Computed values

Q: What does r2SCAN give for Fe2Ga2Ge3 (#129)?
A: The volume is 16.2 Å3/atom.

Task: estimate the r2SCAN result for BeB2O4 (#148).
Answer: incompressibility 267 GPa

Task: estimate the the learned potential PET-MAD, at its own relaxed structure and not DFT's result for NaScC2O6 (I-42d).
Answer: MLIP-relaxed volume 12.26 Å3/atom, formation energy ΔEf with structures relaxed and evaluated by a machine-learned interatomic potential -2.159 eV/atom and MLIP energy above competing phases (MLIP-relaxed structures) 99 meV/atom

Q: What does HSE06 fit to orders give for Fe3V2O8 (#36) (transition: Curie)?
A: The HSE06 Weiss constant from a fit to ordered spin states is -465 K.

Q: What does r2SCAN give for AuAlSi2 (#11)?
A: The magnetic moment per atom is 0.00 μB per atom.

Task: estimate the r2SCAN+U, by a search for non-collinear orders result for FeF3 (#212).
Answer: net magnetisation with non-collinear spins allowed 0.00 μB per formula unit

Q: What does r2SCAN+rVV10 give for IrO3F (#2)?
A: The volume is 13.0 Å3/atom.

Task: estimate the r2SCAN+rVV10 result for MnSc2Se4 (C2/m).
Answer: volume 22.7 Å3/atom

Q: What does r2SCAN+rVV10 give for MoAuAsS (#156)?
A: The volume is 18.3 Å3/atom.

Task: estimate the PBEsol+DMFT at 600 K with U = 7.2 eV and a fixed double counting result for Sr7Fe2Al2Ti4As2O17 (#139) (u: 7.2, double counting: fixed, bands: pbesol, kelvin: 600).
Answer: percentage of magnetic-ion-derived states at the poorer edge of the DMFT gap Eg, reported as 0 if Eg is zero or set by a wide band 0.00 %

Q: What does r2SCAN+rVV10, at 300 K with vibrations give for Pd3Hg5Te (#115)?
A: The vibrationally corrected r²SCAN volume at 300 K is 22.40 Å3/atom.

Task: estimate the r2SCAN result for Li2TaO3 (Cmcm).
Answer: computed smallest direct band-gap energy Eg,dir 1.29 eV

Task: estimate the r2SCAN+DMFT on the frontier bands at 600 K, paramagnetic result for LiBa3RuNb4O15 (Pmc21) (bands: r2scan, kelvin: 600).
Answer: paramagnetic gap from DMFT on the frontier bands 0.0 eV

Task: estimate the r2SCAN+rVV10 result for W2Au3P5 (#31).
Answer: E_form -0.16 eV/atom

Q: What does r2SCAN give for ordered KHg0.5Zn0.5H2 (#121)?
A: The calculated density is 3.63 g cm⁻³ and the cohesion energy is 1.83 eV/atom.

Task: estimate the r2SCAN result for the (10-10) surface of Li2S (P-3m1) (remark: perhaps lowered by a distortion).
Answer: specific surface energy 0.23 J/m²